At the r2SCAN+rVV10 level, P63/mmc Be(0001) on Pm-3m LaAlO3(110), fit 2 shows a shortest distance across of 1.59 Å and an interface dipole of 2.29 eV.
At the r2SCAN+rVV10 level, rhombohedral SrSn2As2 (0001) covered by tetragonal Sn (100) shows a work of separation of 0.556 J/m², a shortest distance across of 3.14 Å and a contact potential of 0.351 eV.
According to r2SCAN+rVV10 with HSE06 band edges, monoclinic Y2SiO5 (10-1)/InSe (0001) [P-6m2] has a valence offset (film less substrate) of -2.42 eV and a conduction offset (film less substrate) of 3.04 eV.
According to r2SCAN+rVV10, P-421c Pd4Se(100) on P-3m1 CaZn2P2(10-11) has a shortest distance across of 2.30 Å and an interface dipole of 1.17 eV.
According to r2SCAN+rVV10, cubic CdS (110) covered by cubic CuI (110) has a work of separation of 0.853 J/m², a shortest distance across of 2.21 Å and an interface dipole of -0.102 eV.
At the r2SCAN+rVV10 level, B1 KI (110) covered by orthorhombic AuSn4 (110) (remark: this method failed a lab check: work of separation) shows a work of separation of 0.279 J/m².
At the HSE06 + SOC level, a Ge/In0.0625Al0.9375As0.1875P0.8125 heterostructure, (110) orientation, at the in-plane lattice constant of GaAs (remark: this method failed a lab check: barrier for electrons) shows an electron barrier from the first layer into the second of -0.138 eV.
According to r2SCAN+rVV10, monolayer TiS3 on a NbS2 electrode has a unrelaxed work of separation of 0.311 J/m², a spacing of 3.29 Å, a work function of the contact of 6.24 eV and a change of vacuum level on adding the sheet of -0.596 eV.
At the r2SCAN with HSE06 band edges level, InAlP2 (001) with a Pt2Ge overlayer (remark: this method failed a lab check: a barrier's change between two contacts on one III–V crystal; this method failed a lab check: a barrier's change between two nitrides or other such compounds on Si or Ge) shows an electron barrier of 0.937 eV and a hole barrier of 1.30 eV.
At the r2SCAN+rVV10 level, tetragonal CuInS2 (110) covered by cubic SrTiO3 (110) shows a work of separation of 1.15 J/m², a shortest distance across of 2.23 Å and an interface dipole of -0.928 eV.
According to r2SCAN, SrCd4Sn2 in P42/mnm, no. 136 has a density of 6.91 g/cm³, an energy above competing phases of 53 meV/atom, a cohesive energy of 2.03 eV/atom and a states at Fermi level of 0.37 per eV per atom.
At the r2SCAN+rVV10 level, P6/mmm NbB2(10-11) on Ia-3 Lu2O3(110) shows a shortest distance across of 1.47 Å and an interface dipole of 1.88 eV.
According to r2SCAN+rVV10, rhombohedral NaBiO3 (0001) covered by monoclinic Pd7Se2 (100) (remark: this method failed a lab check: work of separation) has a work of separation of 0.720 J/m².
At the r2SCAN+rVV10 with HSE06 band edges level, β-BaO2H2 (001)/tetragonal CuInS2 (101) shows a valence offset (film less substrate) of -1.70 eV and a conduction offset (film less substrate) of 3.59 eV.
According to r2SCAN+rVV10 with HSE06 band edges, Pt(111) on WO3(010) (monoclinic tungsten trioxide structure) has an electron barrier of 0.134 eV.
At the r2SCAN level, the (001) surface of Ba2TaO4 in I4/mmm shows a work function of 2.63 eV.
According to r2SCAN+rVV10 with HSE06 band edges, tetragonal AlInP2 (100) [zincblende (110)]/monoclinic As2Te3 (201) has a valence offset (film less substrate) of -0.424 eV and a conduction offset (film less substrate) of 1.10 eV.
At the r2SCAN+rVV10 level, W(110) on TaN-ended TaN(10−11) (tungsten carbide structure) shows a work of separation of 4.62 J/m², a work of adhesion (at most twice the metal's surface energy) of 4.62 J/m², a contact angle of 79.5 degrees and a spacing of 1.96 Å.
At the r2SCAN+rVV10 level, cubic CuCl (110) covered by orthorhombic SrSn (001) (remark: this method failed a lab check: work of separation) shows a work of separation of 1.37 J/m².
At the r2SCAN+rVV10 with HSE06 band edges level, rhombohedral SrCN2 (01-12)/hexagonal ZnO (11-20) shows a valence offset (film less substrate) of 1.01 eV and a conduction offset (film less substrate) of 2.90 eV.
At the HSE06 + SOC level, a SiGe (Ge fraction 0.03125)/SiSn (Sn fraction 0.09375) heterostructure, (001) orientation, at the in-plane lattice constant of Ge shows an electron barrier from the first layer into the second of 0.176 eV, a hole barrier from the first layer into the second of -0.0750 eV and a computed first layer's gap of 0.460 eV.
At the r2SCAN+rVV10 with HSE06 band edges level, tetragonal Ni3P (101)/trirutile MgTa2O6 (100) (remark: this method failed a lab check: a barrier's change between two metals on one substrate) shows an electron barrier of 0.972 eV and a hole barrier of 3.47 eV.
According to r2SCAN+rVV10 with HSE06 band edges, orthorhombic SiSe2 (110)/orthorhombic Sr3Sn2O7 (100) has a valence offset (film less substrate) of -0.584 eV and a conduction offset (film less substrate) of -2.06 eV.
According to r2SCAN+rVV10 with HSE06 band edges, Os(0001) on ZrO2(110) (polar orthorhombic hafnia structure) has an electron barrier of 2.43 eV.
At the HSE06 + SOC level, an In0.75Ga0.25As0.4375P0.5625/InAlP (In fraction 0.5625) heterostructure, (001) orientation, at the in-plane lattice constant of InP shows an electron barrier from the first layer into the second of 0.541 eV, a hole barrier from the first layer into the second of 0.299 eV, a computed first layer's gap of 0.999 eV and a computed second layer's gap of 1.84 eV.
According to r2SCAN+rVV10, I4/m Hf5Te4(100) on Pmc21 AlInN2(100) [wurtzite (11-20)] (remark: this method failed a lab check: work of separation) has a work of separation of 0.679 J/m².
According to r2SCAN+rVV10 with HSE06 band edges, orthorhombic BiInO3 (010)/cubic InP (110) has a valence offset (film less substrate) of -1.25 eV and a conduction offset (film less substrate) of 1.21 eV.
At the r2SCAN+rVV10 level, Fd-3m Ge(100) on C2/m BiSe2(100) shows a work of separation of 1.33 J/m², a shortest distance across of 2.43 Å and an interface dipole of -1.18 eV.
At the HSE06 + SOC level, GaAs0.125Sb0.875/GaAs0.5625Sb0.4375 on GaAs0.5625Sb0.4375(001) shows an electron barrier from the first layer into the second of -0.347 eV, a hole barrier from the first layer into the second of 0.427 eV, a computed first layer's gap of 0.679 eV and a computed second layer's gap of 0.758 eV.
At the r2SCAN level, Cu/Pb shows an interface energy of 0.447 J/m² and a work of separation of 1.42 J/m².
According to r2SCAN+rVV10, cubic AlSb (110) covered by B2 TiTc (110) has a shortest distance across of 2.51 Å and an interface dipole of 0.198 eV.
According to r2SCAN+rVV10, tetragonal ZrSiSe (001) covered by NaCl-type ThSe (100) has a work of separation of 0.706 J/m², a shortest distance across of 3.00 Å and a contact potential of -2.00 eV.